First-principles data

We ran PBEsol on HSE06 geometries on a pair made of substitutional Al on the Si site and the N vacancy (Al_Si–V_N) in beta-trisilicon tetranitride in P6₃/m, #176 (charge -1, spin 1/2, on the N site with 3 Si at a mean 1.73 Å, about Cs symmetry, nucleus: N with 3 Si at 1.74 to 1.78 Å, 1.78 Å from the atom with the most spin) and found that its isotropic ¹⁴N hyperfine coupling a is 10.8 MHz, its axial ¹⁴N hyperfine coupling b (A∥ = a + 2b) is 0.82 MHz, its quadrupole coupling eQVzz/h of ¹⁴N is -2.27 MHz and its net spin on the atom (in its Voronoi cell) is 0.017 electrons.
We ran DD-PBE0 on HSE06 geometries on a vacancy of O next to a vacancy of Si in Si2N2O in Cmc21 (charge -3, spin 1/2, about C1 symmetry, nucleus: N with 3 Si at 1.72 to 1.75 Å, 1.75 Å from the atom with the most spin) and found that its isotropic ¹⁴N hyperfine coupling a is 32.3 MHz, its axial ¹⁴N hyperfine coupling b (A∥ = a + 2b) is 3.06 MHz, its quadrupole coupling eQVzz/h of ¹⁴N is -2.32 MHz and its net spin on the atom (in its Voronoi cell) is 0.064 electrons.